Computed values

r²SCAN predicts that tetragonal KTlTe2 (#140) has a computed largest gap near E_F of 0.308 eV and a computed HOMO-LUMO gap of 0.308 eV.
HLE17 gives Ta2O5 (Cmmm) a computed largest gap near E_F of 2.301 eV and a computed HOMO-LUMO gap of 2.301 eV. Experiment gives Ta2O5 (phase not stated) a band gap of 4.0 eV (n-type).